Calculations on wolframite-type magnesium tungstate [P2/c] with r2SCAN yield an effective hole mass m_h* along the direction of largest mass of 4.79 m0, a vertical energy spacing from the valence band edge to the next band below of 0.23 eV, a minimum energy separation to the next conduction band for states near the CBM of 0.32 eV and a minimum VB1–VB2 splitting over states near the VBM of 0.00 eV. Calculations on RbSnBr3 [Pnma] with r²SCAN+rVV10 yield an effective hole mass m_h* along the direction of largest mass of 0.21 m0, a vertical energy spacing from the valence band edge to the next band below of 0.98 eV, a minimum energy separation to the next conduction band for states near the CBM of 0.13 eV, a minimum VB1–VB2 splitting over states near the VBM of 0.86 eV, an energy separation between the CBM and the opposite-spin conduction band edge of 0.00 eV and a splitting between the spin-up and spin-down valence band maxima of 0.00 eV. With r²SCAN+rVV10, we obtain for MgGa₂Te₂S₂ [R3̄m] an effective hole mass m_h* along the direction of largest mass of 2.17 m0, a vertical energy spacing from the valence band edge to the next band below of 0.00 eV, a minimum energy separation to the next conduction band for states near the CBM of 0.55 eV, a minimum VB1–VB2 splitting over states near the VBM of 0.00 eV and a N_v*K* (electrons) of 8.0. Calculations on Cd₄AsSe₂Cl [Pm] with r²SCAN+rVV10 yield an effective hole mass m_h* along the direction of largest mass of 9.89 m0, a vertical energy spacing from the valence band edge to the next band below of 0.07 eV, a minimum energy separation to the next conduction band for states near the CBM of 1.53 eV, a minimum VB1–VB2 splitting over states near the VBM of 0.01 eV, an energy separation between the CBM and the opposite-spin conduction band edge of 0.00 eV and a splitting between the spin-up and spin-down valence band maxima of 0.00 eV.